Computed values

At the r2SCAN level, the (001) face of monoclinic ordered GeTe$_{0.5}$S$_{0.5}$ (P2$_{1}$/m, monoclinic) (top layer S, then Ge, from the bulk band edges) shows an electron affinity (EA) of 4.22 eV.
According to HSE06, a Schottky pair in CsF (rock-salt) has a defect formation energy (components far apart, each fully charged) of 1.50 eV.